Computed values

r²SCAN+rVV10 with HSE06 band edges gives F-43m ZnTe(110) on Pca21 HfO2(110) a valence band discontinuity ΔE$_v$ (positive if higher in the film) of 3.27 eV and a conduction band discontinuity ΔE$_c$ (positive if higher in the film) of -0.733 eV.
r²SCAN+rVV10 with HSE06 band edges gives tetragonal BaMoO$_4$(001) on rhombohedral NaYS$_2$(10-14) a valence band discontinuity ΔE$_v$ (positive if higher in the film) of -2.64 eV and a conduction band discontinuity ΔE$_c$ (positive if higher in the film) of -0.298 eV.
r²SCAN+rVV10 with HSE06 band edges predicts that trigonal SrMg$_2$Bi$_2$(0001) on cubic Rb$_2$SnCl$_6$(111) has a valence band discontinuity ΔE$_v$ (positive if higher in the film) of 3.29 eV and a conduction band discontinuity ΔE$_c$ (positive if higher in the film) of 0.0804 eV.
r²SCAN+rVV10 with HSE06 band edges predicts that R-3m TlErS2(0001) on P63/mmc WSe2(0001) (remark: 4f levels left out) has a valence band discontinuity ΔE$_v$ (positive if higher in the film) of 1.06 eV and a conduction band discontinuity ΔE$_c$ (positive if higher in the film) of 1.46 eV.
r²SCAN+rVV10 with HSE06 band edges predicts that tetragonal SrWO$_4$(112) on rhombohedral KPrTe$_2$(0001) (remark: 4f levels left out) has a valence band discontinuity ΔE$_v$ (positive if higher in the film) of -5.68 eV and a conduction band discontinuity ΔE$_c$ (positive if higher in the film) of -1.33 eV.
r²SCAN+rVV10 with HSE06 band edges gives cubic SrTiO$_3$(100) on tetragonal PdS(001), coincidence cell 3 a valence band discontinuity ΔE$_v$ (positive if higher in the film) of -2.16 eV and a conduction band discontinuity ΔE$_c$ (positive if higher in the film) of 0.293 eV.
r²SCAN+rVV10 with HSE06 band edges predicts that Fd-3m C(100) on R-3m CaCN2(01-12) has a valence band discontinuity ΔE$_v$ (positive if higher in the film) of 1.80 eV and a conduction band discontinuity ΔE$_c$ (positive if higher in the film) of 2.25 eV.
r²SCAN+rVV10 with HSE06 band edges gives paraelectric BaAl$_2$O$_4$(0001) on cubic Si(111) a valence band discontinuity ΔE$_v$ (positive if higher in the film) of -2.48 eV and a conduction band discontinuity ΔE$_c$ (positive if higher in the film) of 2.04 eV.